Computed values

At the r2SCAN with spin–orbit coupling level, free holes in NASICON-type CdZr4(PO4)6 shows a maximum power factor per unit relaxation time (PF/τ) at 300 K of 4.9 ×10¹⁰ W/(m K² s), a maximum power factor per unit relaxation time (PF/τ) at 600 K of 5.1 ×10¹⁰ W/(m K² s) and a maximum power factor per unit relaxation time (PF/τ) at 900 K of 5.0 ×10¹⁰ W/(m K² s).